Calculations on the gas-phase reaction Mo(Me-amd)3 + NH3 → Mo(NH2)(Me-amd)2 + HMe-amd (Me-amd: N,N'-dimethylacetamidinato) with transition-state theory on ωB97M-V//PBE0-D3(BJ) (remark: not checked against measurements; the saddle lies below the separated products; a ground state's spin is unsure; the reactants first form a complex; the barrier from the reactants' complex may be much higher) yield a log10 k_eff (s⁻¹) per molecule at 100 Pa co-reactant pressure and 200 °C of -1.9, a log10 k_eff (s⁻¹) per molecule at 100 Pa co-reactant pressure and 300 °C of 0.1 and a log10 k_eff (s⁻¹) per molecule at 100 Pa co-reactant pressure and 400 °C of 1.6.